Calculated properties

a free-standing (110) film of 4 cation layers cut from rutile (P42/mnm) TiO2, 2×1 cell, with 4 H2O taken up on each face per 38 Å² cell by r2SCAN+rVV10 (remark: not checked against measurements; some molecules are loosely bound and turn easily; sensitive to the arrangement of H) → absolute vacuum-level difference between the two surfaces 0.00 eV, shift in bulk-based ionization potential from the bare-slab value (averaged over both surfaces) -1.03 eV
wurtzite cadmium(II) selenide in P6_3mc, Cr-for-Cd substitution (Cr_{Cd}) by DD-RSH-CAM (remark: this method missed its lab check) → maximum stable charge state, q_max 1 e, lowest thermodynamically stable charge state 0.00 e